Computed values

monoclinic HfO2 [P21/c], C on O's site next to N on O's site, charge 0, spin 1/2, on the O site with 4 Hf at a mean 2.20 Å and the O site with 3 Hf at a mean 2.08 Å, about C1 symmetry by r²SCAN on HSE06 geometries (remark: this charge is never the stable one) → spin population summed over all C atoms 0.59 electrons, spin population summed over all Hf atoms 0.12 electrons, spin population summed over all N atoms 0.15 electrons, spin population summed over all O atoms 0.14 electrons
CH$_2$ on Si-terminated TaSi$_2$(10$\bar{1}$2) by r²SCAN+rVV10//rev-vdW-DF2 (remark: the same calculation in rev-vdW-DF2 missed its lab check; the surface itself rearranges) → formation energy referenced to gas-phase CH$_4$ and H$_2$ 0.56 eV
polar orthorhombic (Pca21) ZrO2 with Ge on 6.25% of the cation sites, (001) film at +2% biaxial strain, one quasi-random Zr30Ge2O64 cell, uniform polarization reversal with the polar and spacer layers swapping roles by r²SCAN+rVV10 (remark: this method missed its lab check; the path passes a structure below both polar states; real films switch at far lower fields) → forward-switching intrinsic E$_c$, from the steepest gradient of the energy–polarization path 18.9 MV/cm, E$_c$,int from the path's maximum slope, backward direction 23.6 MV/cm
the aqueous conversion of [Ga(C6H6O7)(H2O)4]⁺ (octahedral, singlet, ligand bound by 1 alcohol O and 1 carboxyl O, protonated at carboxyl O ×2) to [Ga(C6H7O7)(OH)(H2O)3]⁺ (octahedral, singlet, ligand bound by 1 alcohol OH and 1 carboxyl O, protonated at carboxyl O ×2 and coordinated alcohol O), balanced by liquid water; ligand, in any protonation state: citrate by r²SCAN-D4/SMD//B3LYP-D4 with no outer waters (remark: not checked against measurements) → standard Gibbs free energy change at 25 °C 15.3 kJ/mol
SiClCH3* dissociation to SiCH3* + Cl* over Si-terminated TiSi(210) (lattice constants b < c < a) by rev-vdW-DF2 (remark: this method missed its lab check) → forward activation barrier from the adsorbed reactant 0.24 eV
Zn–O cleavage by HCl(aq) in Zn(OH)(H$_2$O)$_2$–OIn(OH)$_2$(H$_2$O) (In, Ga, Zn or Sn oxide model cluster, e.g. for IGZO or ITO), reactants plus 3 explicit H2O, preformed etchant complex conc. 1 M, incoming group attaches to the metal first by r²SCAN-D4/SMD//B3LYP-D4 (remark: this method missed its lab check; the change with temperature is unreliable; the metal has fewer neighbors than in many solids, so may react far more easily than its film; the metal may hold too few waters; ωB97M-V's barriers on metals are below measured ones; forms with a further bridge, which can be much lower, were left out) → log10 of the reaction rate per bond in 1/s from the Eyring equation at 80 °C with the preassociated etchant complex at 1 M 8.7
α-Al$_2$O$_3$ (0001), clean surface, reaction Al* + Hhfac(g) → Al(hfac)* + H* (on O) at a top Al atom (originally bonded to 3 O), 1.37 nm^2 surface supercell by RPBE//r²SCAN+rVV10 (remark: not checked against measurements) → reaction energy of the ligand's uptake -1.60 eV
the L12 Al3Sc(111) / about 5 Å of melt-quenched TaN / L12 Al3Sc(111) junction, the lowest in energy of 3 small samples, listed from the bottom up, close-packed rows parallel, the two leads aligned by r²SCAN + Landauer transport (remark: this method missed its lab check on sharp joins of pure metals; a learned potential made the glass; the film has reacted with the leads) → ASR (area-specific resistance) 3.74 fΩ m², mean probability of electron backscattering at the interface 66.9 %, Landauer conductance per unit area 0.1788 ×10¹⁵ S/m²
an isolated pair of neutral Al and Os atoms, lowest electronic state found, head-on collision, by centre-of-mass energy by scalar-relativistic Hartree-Fock (remark: not checked against measurements) → minimum approach distance at an energy of 300 eV 0.792 angstrom, minimum approach distance at an energy of 1000 eV 0.558 angstrom, minimum approach distance at an energy of 3000 eV 0.3884 angstrom
amorphous gallium zinc oxide with an atomic Ga:Zn ratio of 1:5, O atom (bonded to 4 Zn; 2.99 Å from the defect) at an O vacancy (charge 0; the missing O was bonded to 4 Zn; nearest metals Zn at 1.6 Å, Zn at 1.7 Å, Zn at 1.7 Å, Zn at 1.9 Å and Zn at 3.7 Å) by DFT (r2SCAN) (remark: such values missed their lab check; a learned potential made the glass) → oxygen-17 quadrupolar coupling C_Q -2.25 MHz, η$_Q$ 0.45
Mo(111) with adsorbed SiBr$_2$ by RPBE//rev-vdW-DF2 (remark: the same calculation in rev-vdW-DF2 missed its lab check on binding energies) → Gibbs free energy change on adsorption (harmonic) at 200 °C and 10 Pa -1.54 eV, Gibbs free energy change on adsorption (harmonic) at 300 °C and 10 Pa -1.28 eV, Gibbs free energy change on adsorption (harmonic) at 400 °C and 10 Pa -1.02 eV
gas-phase reaction TaH5 + H2O → TaH4(OH) + H2 by PBE0-D3(BJ) (remark: not checked against measurements) → enthalpy change of the reaction at 298 K -190.7 kJ/mol, entropy change of the reaction at 298 K and 1 bar -27 J/(mol K)
two-atom system of uncharged Ar and In in free space, lowest state found, E(AB) − E(A) − E(B) by scalar-relativistic r²SCAN (remark: not checked against measurements) → pair interaction energy at an interatomic distance of 2 Å 3.739 eV, pair interaction energy at an interatomic distance of 2.2 Å 1.861 eV, pair interaction energy at an interatomic distance of 2.4 Å 0.919 eV, pair interaction energy at an interatomic distance of 2.6 Å 0.440 eV, pair interaction energy at an interatomic distance of 2.8 Å 0.197 eV, pair interaction energy at an interatomic distance of 3 Å 0.076 eV
the reaction SiFI* → SiF* + I* on Si/Ti-terminated C54-TiSi2(131) (axes a < b < c) by r²SCAN+rVV10//rev-vdW-DF2 (remark: the same calculation in rev-vdW-DF2 missed its lab check; no saddle was found on the path) → forward barrier on the proposed reaction coordinate, measured from the adsorbed reactant 0.07 eV
gaseous BMe2(OtBu), name: (tert-butoxy)dimethylborane by ωB97M-V//ωB97X-D3(BJ) → E(cation, optimized) − E(cation, neutral geometry) -0.63 eV
TiF$_4$ on an initially clean (100) surface of TiN, coverage 0.86 × 10¹⁴ cm⁻², molecular state by r²SCAN+rVV10 (remark: this method missed its lab check) → adsorbate binding energy E$_b$ (more negative = stronger binding) -3.66 eV
1T-HfS$_2$-monolayer-supported W6 cluster, non-reacted adsorption configuration by rev-vdW-DF2 (remark: the same calculation in r2SCAN+rVV10 missed its lab check; rests on an intact structure that is metastable against reacting with the surface; the flat form isn't level) → energy of the heaped or upright form less the flat-lying form -2.86 eV
interstitial B inside the layer in free-standing monolayer 2H-WS2 by r²SCAN+rVV10 with spin–orbit coupling (remark: the same atoms are lower as another defect; such values missed their lab check) → ε(1+/0) − E$_v$ 0.83 eV, E$_c$ − ε(1+/0) 0.88 eV, CTL (+1/0) w.r.t. vacuum -4.89 eV, ε(0/1-) − E$_v$ 1.29 eV, E$_c$ − ε(0/1-) 0.43 eV, CTL (0/-1) w.r.t. vacuum -4.44 eV
V_O + F near the interface of a-Al$_2$O$_3$ on a-InGaZnO$_4$, a-Al$_2$O$_3$ side of interface 1, d = 2.0 Å by hybrid DFT (HSE06) (remark: one site in one model; shallow levels aren't counted) → only stable charge state within the gap of amorphous InGaZnO$_4$ 1 e
gas-phase dissociation B(O)Me → BO + CH3 by ωB97M-V//ωB97X-D3(BJ) (remark: not checked against measurements) → bond strength (BDE, 0 K) 5.02 eV
tetragonal copper dialuminide [I4/mcm], exchange of a host Al atom with a neighboring Al vacancy, jump vector (0.18, 0.18, -0.5) in fractional coordinates, jump length 2.85 Å by LAK + a wind-force scattering model (remark: the same calculation in r2SCAN missed its lab check) → K (= Z*$_w$·ρ, j ∥ jump direction, negative along the electron flow) -101 μΩ cm
CH$_2$CHCHCH* + O* → CH$_2$CHCHC* + OH* step on the (111) surface of Rh by r²SCAN+rVV10//rev-vdW-DF2 (remark: not checked against measurements; the slab's lower magnetic state isn't used) → energy change of the surface reaction, each species adsorbed on its own 0.01 eV
bare GaAs(110), N atom (bonded to 2 C and Si, and to Ga of the surface) of intact adsorbed SiMe3(NMe2), coverage 0.74 per nm² by r²SCAN ΔSCF on r²SCAN+rVV10 geometries (remark: not checked against measurements) → ΔBE(N 1s) vs. N bonded to 2 C and 1 Si in Me3SiNMe2(g) 0.70 eV, initial-state N 1s binding-energy shift vs. N bound to 2 C and Si in gas-phase (dimethylamino)trimethylsilane (DMATMS) 2.81 eV, ΔBE_FS(N 1s) (final-state term, vs N bonded to 2 C and Si in gas-phase Me3SiNMe2) -2.11 eV
cubic indium(III) arsenide [F$\bar{4}$3m], shear displacement of 1/2[1$\bar{1}$0] across the (111) slip plane, glide-set plane by LDA on r²SCAN geometries (remark: not checked against measurements) → γ$_{us}$ (normal and lateral relaxation) 1093 mJ/m²